Compound; Symmetry; System; Theory; Computed E_gap [eV]
C2H8Cl2N4Se2Zn; P-1; -; r2SCAN+D3(BJ); 3.83
CaMn2O5; Pmmn; +1% uniaxial strain along [001]; PBEsol+DMFT; 1.51
NiGe; C2/m; +1.5% biaxial strain in the (001) plane, other dimensions held; DFT (PBEsol); 0.00
La2Li3AlGe4; P-4m2; on the lattice of La2Li3AlSn4; SCAN; 0.00
RbCuAg2Se2; C2/m; -; HISS+SOC; 2.90
Mg4LaAl3; P4/mmm; -3% biaxial strain in the (100) plane; DFT (r2SCAN); 0.00
ZnAl2SnN4; Pm; Pm order with 46% unlike pairs; hybrid DFT (HSE06); 2.16
MgCdPbHgSe4; I-4; at 4.5 GPa; hybrid DFT (HSE06); 1.69
C2Cl4N3P; Cmcm; at 0.5 GPa; GW (G0W0@PBEsol); 5.95
Pb4Te2SSe; Cm; -; DFT (LDA); 0.82
Na2TaBiO6; R3; -; hybrid DFT (HSE06); 2.57
Au2InSn; P4/mmm; on the lattice of Au2AgSn; DFT (PBEsol); 0.00
Pb2Mg3SnS6; P3m1; -; hybrid DFT (HSE06); 0.30
Au2HgSiSe4; Pmn21; -; EV93; 0.85
Ca2AsI; P3m1; +1.12% shear strain between [0001] and [1-100]; PBEsol+D3(BJ)+SOC; 1.79
tetragonal CHN; I4mm; at 1 GPa; vdW-DF-cx; 6.06